Calculated properties

## FeIn3 [P42/mnm]
PET-OMat-S (machine-learned potential) results
C44: 52.83 GPa
ν_H: 0.278
longitudinal wave speed c_L in a polycrystal: 4.066 km s⁻¹
polycrystalline transverse sound velocity: 2.256 km s⁻¹
Debye temperature (elastic): 270.1 K

## Mg2PbSiP4 [I-4]
rVV10 results
C13: 47.47 GPa
C33: 76.12 GPa
C44: 38.55 GPa
ν_H: 0.296
longitudinal wave speed c_L in a polycrystal: 5.215 km s⁻¹
polycrystalline transverse sound velocity: 2.808 km s⁻¹